DFT results

WLi4O5 (P-1), W monovacancy (V_W) by r²SCAN with HSE06 band edges => unpaired electron count at charge -5 1, unpaired electron count at charge -6 0.00
TiSnO4 (Cm), Tm on Sn's site, site 2a at 0.68 0 0.15 by r²SCAN with HSE06 band edges => non-4f unpaired-electron count for net charge +1 0.00, non-4f unpaired-electron count for net charge 0 1, non-4f unpaired-electron count for net charge -1 0.00
matlockite-type BaClF (P4/nmm), (001) slab, top layer Cl, then Ba, from the bulk band edges by DFT-r2SCAN => ionization potential 7.74 eV
beta-Si3N4, Zn at the Si position (Zn_Si) by DFT-HSE06 (remark: further charges may be stable) => zero-phonon transition energy for electron capture by the q = -1 defect 4.22 eV, structural relaxation energy after a defect of charge -1 captures an electron 0.84 eV, mean phonon energy ħω for electron capture at q = -1 93 meV, lower-bound Huang-Rhys factor for capture of an electron by the defect with charge -1 9.1, classical barrier for nonradiative electron capture in the -1 charge state 3.41 eV, luminescence band maximum for radiative capture of an electron by the defect with charge -1 3.38 eV
Cu2Hg0.25Mn0.75SnS4 (I-42m), statistically disordered mixed crystal by DFT-r2SCAN => mixing enthalpy 1.2 meV atom⁻¹, regular-solution coefficient of the mixing energy 0.050 eV per shared site, net spin magnetization 0.00 μ_B/atom, D_calc 4.70 g/cm3, relative volume deviation from Vegard's law -0.1 %
alpha-quartz GeO2 (P3_121), N-Al pair (N_O–Al_Ge) by DFT-HSE06 => donor level (0/+) above E_v 2.24 eV, donor level (0/+) below E_c 3.23 eV, acceptor level (-/0) above E_v 2.95 eV, acceptor level (-/0) below E_c 2.51 eV, double acceptor level (2-/-) above E_v 4.41 eV, double acceptor level (2-/-) below E_c 1.06 eV
Zn2MgN2 (P-3m1), (10-11) slab, top layer Zn, then N by DFT-r2SCAN => change in distance of the outermost Zn atoms from the slab midplane on relaxation -0.12 Å
Ag2SiS3 (Cmc21), (110) surface, ending in 2 S over Si, from the bulk band edges by DFT-HSE06 => ionization potential 6.36 eV
hexagonal ZnSe, Zn antisite on the Se site (Zn_Se) by DFT-HSE06 => double donor level (+/2+) above E_v 1.47 eV, double donor level (+/2+) below E_c 0.99 eV, donor level (0/+) above E_v 1.61 eV, donor level (0/+) below E_c 0.85 eV, acceptor level (-/0) above E_v 2.17 eV, acceptor level (-/0) below E_c 0.28 eV
Y3Pt2Ga9 (Immm), (100) surface, ending in Y3Pt2Ga9 over Y3Pt2Ga9 by DFT-r2SCAN => direction-averaged surface stress (tensile positive) 2.9 N/m
Ru2GdGe2 (I4/mmm), (101) slab, top layer a half layer of Gd, then Ru by DFT-r2SCAN => electron work function 3.72 eV
Al2BiS4 (P4/nnc), Br at the S position (Br_S) by DFT-HSE06 => transition level (-/+) above E_v 2.52 eV, transition level (-/+) below E_c 0.85 eV
AlInCu2Se4 (I-4) by DFT-r2SCAN => volume 23.1 Å³/atom
TaW7 (P4/mmm), (001) surface, ending in 2 W over 2 W and 2 W and, on the other side, ending in TaW over 2 W by DFT-r2SCAN => mean surface energy γ 4.34 J m-2, azimuthally averaged mean surface stress (tensile > 0) 3.3 N/m
Ca4N2S (Cmcm), (001) slab, top layer a half layer of CaS, then Ca by DFT-r2SCAN => change in distance of the outermost S atoms from the slab midplane on relaxation -0.26 Å, change in distance of the outermost Ca atoms from the slab midplane on relaxation -0.12 Å
TiO(SO4) (Pnma), (001) surface, ending in O over Ti, from the bulk band edges by DFT-HSE06 => ionization potential 7.76 eV